Calculated properties

Formula, Space group, System, Functional, Remark, Result
tetragonal SbSO, "I4/mmm, no. 139", "+2% uniaxial strain along [110], other dimensions held", DFT-r2SCAN, without LO-TO splitting, highest zone-center phonon frequency 517 cm⁻¹
CdGaAlSeS2Te, P1, -, PET-OMat-S+D3(BJ) (machine-learned potential), -, volume 25.4 Å³ per atom
tetragonal Sr4Sb2O, "I4mm, no. 107", "+2.4% biaxial strain in the (001) plane, other dimensions held", DFT-PBEsol, -, "energy relative to the unstrained cell 11.34 meV/atom; mean in-plane stress, positive in tension 2.398 GPa"
orthorhombic ordered Ga0.5Al0.5N, "Pmmn, no. 59", -, DFT-r2SCAN, -, lattice constant a 2.922 Å; lattice constant b 4.128 Å; lattice constant c 5.855 Å; density 5.865 g/cm³; mean distance to the nearest neighbour 2.037 Å; shortest distance from Al to its first shell of neighbours 2.019 Å
rhombohedral NaNbO2, "R3m, no. 160", -, DFT-r2SCAN, -, formation energy -2.49 eV per atom
cubic Cs2KAlCl6, "Fm-3m, no. 225", -, MACE-MPA-0 (machine-learned potential), -, volume 31.6 Å³ per atom
Cu2Ga2Se3Te, C2, +1.2% shear strain between [100] and [010], DFT-HSE06, -, mean distance to the nearest neighbour 2.455 Å; shortest distance from Ga to its first shell of neighbours 2.432 Å; longest distance from Ga to its first shell of neighbours 2.604 Å
PtCl3I, C2/m, "+2.4% biaxial strain in the (001) plane, other dimensions held", LC-ωPBE+SOC, -, calculated band gap 5.92 eV